Simulation summary

HSE06 gives an interstitial gold atom in c-indium sesquioxide (at the global minimum of its migration energy profile) (remark: not checked against measurements) a minimum principal component of the elastic dipole tensor, charge state +1, Fermi level at the valence band maximum (positive for expansion) of 12.9 eV, a middle of the three eigenvalues of the elastic dipole P, charge state q = +1, Fermi level pinned at the VBM, P > 0 for expansion of 22.0 eV and a most positive principal value of the elastic dipole tensor for charge state +1, Fermi level pinned at the VBM (positive for an expansive defect) of 25.1 eV.
r²SCAN+rVV10 predicts that the band of the O-H stretch of weakly hydrogen-bonded OH bonded to Hf and Si (one mode per cell) at the reacting site after the step Hf-O-H* + ZrCl4 → Hf-O-ZrCl3* + HCl (earlier: HfCl4 binds at O-H and loses Cl as HCl, then H2O replaces the grafted group's Cl with OH, releasing HCl (three times)) on (101)-oriented alpha-cristobalite SiO2 with 4.9 Q3 Si-OH surface sites per nm² (1.6 nm² surface cell) (remark: the product may have lower forms) has a mean length of the bonds involved in the stretch of 0.978 Å, a Cartesian spring constant between the bonded atoms along the internuclear axis of 43.1 eV/Å² and a hydrogen-to-oxygen distance in the hydrogen bond of 2.31 Å.
r²SCAN-D4//ωB97X-D3(BJ) gives the gas-phase ion-pair process e⁻ + TeBr(NH2) → TeBr⁺ + NH2⁻ + e⁻ (remark: not checked against measurements) a thermodynamic threshold energy at 0 K of 10.23 eV.
r²SCAN-D4//PBE0-D3(BJ) predicts that the gas-phase reaction W(CO)5(NH3) → W(CO)4(NH3) + CO (remark: this method missed its lab check) has a BDE at 298 K of 191.2 kJ mol⁻¹.
r2SCAN predicts that wurtzite Al0.75Sc0.25N with O on 6.25% of the anion sites and compensating vacancies on 2.08% of the cation sites (stress-free, one quasi-random Al35Sc12N45O3 cell, single domain) (remark: the same calculation in r2SCAN+rVV10 missed its lab check) has a piezoelectric strain constant d33 of 12.0 pm/V, a piezoelectric strain constant d31 of -4.5 pm/V, a piezoelectric strain constant d15 of -2.5 pm/V and an effective piezoelectric coefficient d33,f of a clamped film along c of 7.81 pm/V.
HSE06-D3//r²SCAN+rVV10 predicts that iPrOH adsorbed on a free monolayer of MoS2 (intact molecule, surface coverage 0.72 nm^-2) (remark: not checked against measurements) has an adsorption energy, defined as E(adsorbate/surface) − E(surface) − E(free adsorbate) of -0.41 eV.
ωB97M-V//ωB97X-D3(BJ) predicts that the vapor-phase ligand metathesis of WCl6 with AlH(CH3)2 giving WHCl5 and Al(CH3)2Cl has an Eckart κ(T) for the highest transition state at T = 100 °C of 1, an Eckart κ(T) for the highest transition state at T = 200 °C of 1, an Eckart κ(T) for the highest transition state at T = 300 °C of 1 and an Eckart κ(T) for the highest transition state at T = 400 °C of 1.
r2SCAN gives polar orthorhombic (space group No. 29) Hf0.5Zr0.5O2 co-substituted with Al (6.25% of cation sites) and Y (6.25% of cation sites) plus compensating O-site vacancies (3.12% of O sites) (zero external stress, one Hf14Zr14Al2Y2O62 SQS supercell, one domain, index 1 for the long axis and 3 for the polar axis, pointing along P relative to fluorite) (remark: not checked against measurements) a piezoelectric coefficient e33 of -1.53 C m⁻², a piezoelectric coefficient e31 of -0.72 C m⁻², a piezoelectric coefficient e32 of -1.47 C m⁻², a piezoelectric coefficient e15 of -0.24 C m⁻² and a piezoelectric coefficient e24 of 1.15 C m⁻².